First-principles data

Compound	System	Functional	Remark	Result
amorphous multicomponent oxide with In, Ga and Zn cations in a mole ratio of 2:3:1	O atom (bonded to 3 Ga; 3.84 Å from the defect) at interstitial H (charge -1; as a hydroxyl; nearest metals Ga at 2.3 Å, Ga at 2.3 Å, Ga at 2.7 Å, In at 2.8 Å and In at 2.9 Å)	LAK on r2SCAN geometries	such values missed their lab check; a learned potential made the glass; metals trap two of the electrons, and in HSE06 such forms are almost never as stable as charge +1	C_Q (e²qQ/h) of ¹⁷O 5.30 MHz
amorphous multicomponent oxide with In, Ga and Zn cations in a mole ratio of 3:2:1	O atom (bonded to 3 In and 1 Zn; 3.19 Å from the defect) at an O vacancy (charge +2; the missing O was bonded to 4 In; nearest metals In at 2.3 Å, In at 2.5 Å, In at 2.6 Å, In at 2.9 Å and In at 3.2 Å)	HSE06 on r2SCAN geometries	such values missed their lab check; a learned potential made the glass; the sign means little, as η is near 1	C_Q (e²qQ/h) of ¹⁷O -2.58 MHz
amorphous indium zinc oxide with an atomic In:Zn ratio of 2:1	O atom (bonded to 2 In and 1 Zn; 3.24 Å from the defect) at two interstitial H from a split H2 (charge 0; as one H on metal and a hydroxyl; the metals nearest to either H are Zn at 1.8 Å, In at 2.0 Å, Zn at 2.5 Å, In at 2.6 Å and In at 2.6 Å)	HSE06 on r2SCAN geometries	such values missed their lab check; a learned potential made the glass	C_Q (e²qQ/h) of ¹⁷O 5.02 MHz
amorphous Ga2O3	O atom (bonded to 3 Ga at 1.82 to 2.18 Å), defect-free, quenched sample 7	LAK on r2SCAN geometries	such values missed their lab check; a learned potential made the glass; the sign means little, as η is near 1	C_Q (e²qQ/h) of ¹⁷O 4.87 MHz
amorphous multicomponent oxide with In, Ga and Zn cations in a mole ratio of 2:1:1	O atom (neighbours In at 2.00 Å (which has 4 O), In at 2.08 Å (6 O), In at 2.14 Å (4 O); 3.24 Å from the defect) at an O vacancy holding one H (charge -1; as H on metal; the missing O was bonded to 3 In and 1 Zn; nearest metals Zn at 1.7 Å, In at 1.9 Å, In at 2.0 Å, In at 2.4 Å and Ga at 3.7 Å)	HSE06 on r2SCAN geometries	such values missed their lab check; a learned potential made the glass; it may ionize in a larger cell; metals trap two of the electrons, and in HSE06 such forms are almost never as stable as charge +1; the sign means little, as η is near 1	C_Q (e²qQ/h) of ¹⁷O -5.79 MHz; ηQ 0.92
amorphous multicomponent oxide with In, Ga and Zn cations in a mole ratio of 2:1:3	O atom (bonded to 1 In and 2 Ga at 1.82 to 2.10 Å), defect-free, quenched sample 5	LAK on r2SCAN geometries	such values missed their lab check; a learned potential made the glass	C_Q (e²qQ/h) of ¹⁷O 3.55 MHz
amorphous In-Ga-Zn oxide (In:Ga:Zn = 3:1:1)	O atom (bonded to 1 In, 1 Ga and 2 Zn; 2.54 Å from the defect) at an O vacancy with one H 3.9 Å away (charge +1; as H on metal; the missing O was bonded to 1 In and 3 Zn; the metals nearest to the vacant site are Zn at 2.0 Å, Zn at 2.1 Å, Zn at 2.4 Å, In at 2.5 Å and In at 3.0 Å)	LAK on r2SCAN geometries	such values missed their lab check; a learned potential made the glass	C_Q (e²qQ/h) of ¹⁷O -2.89 MHz
a-InGaZnO4	O atom (bonded to 1 In, 1 Ga and 1 Zn; 2.72 Å from the defect) at an O vacancy with one H 2.2 Å away (charge -1; as H on metal; the missing O was bonded to 1 Ga and 2 Zn; the metals nearest to the vacant site are Zn at 1.6 Å, Ga at 1.7 Å, Zn at 1.7 Å, Zn at 2.7 Å and Zn at 3.3 Å)	HSE06 on r2SCAN geometries	such values missed their lab check; a learned potential made the glass; it may ionize in a larger cell; metals trap two of the electrons, and in HSE06 such forms are almost never as stable as charge +1	C_Q (e²qQ/h) of ¹⁷O 4.52 MHz
amorphous In-Ga-Zn oxide (In:Ga:Zn = 1:3:2)	O atom (bonded to 3 Ga at 1.86 to 1.94 Å), defect-free, quenched sample 6	LAK on r2SCAN geometries	such values missed their lab check; a learned potential made the glass	C_Q (e²qQ/h) of ¹⁷O 4.20 MHz
amorphous indium zinc oxide with an atomic In:Zn ratio of 1:3	O atom (bonded to 5 Zn; 3.78 Å from the defect) at an O vacancy (charge 0; the missing O was bonded to 2 In and 1 Zn; nearest metals Zn at 1.2 Å, In at 1.9 Å, In at 2.1 Å, Zn at 3.2 Å and Zn at 3.4 Å)	LAK on r2SCAN geometries	such values missed their lab check; a learned potential made the glass	C_Q (e²qQ/h) of ¹⁷O 2.79 MHz
amorphous multicomponent oxide with In, Ga and Zn cations in a mole ratio of 5:1:6	O atom (bonded to 2 In and 2 Zn; 3.26 Å from the defect) at an O vacancy holding one H (charge -1; as H on metal; the missing O was bonded to 1 In and 2 Zn; nearest metals Zn at 1.9 Å, Zn at 2.0 Å, In at 2.4 Å, In at 2.7 Å and Zn at 2.8 Å)	LAK on r2SCAN geometries	such values missed their lab check; a learned potential made the glass; metals trap two of the electrons, and in HSE06 such forms are almost never as stable as charge +1	C_Q (e²qQ/h) of ¹⁷O 1.60 MHz
amorphous indium gallium oxide with an atomic In:Ga ratio of 1:1	O atom (bonded to 2 In and 1 Ga; 3.73 Å from the defect) at an O vacancy holding two H (charge 0; as two H on metals; the missing O was bonded to 3 Ga; nearest metals Ga at 1.6 Å, Ga at 2.1 Å, Ga at 2.4 Å, In at 3.3 Å and Ga at 3.4 Å)	HSE06 on r2SCAN geometries	such values missed their lab check; a learned potential made the glass; includes a lasting rearrangement of the glass	C_Q (e²qQ/h) of ¹⁷O 4.96 MHz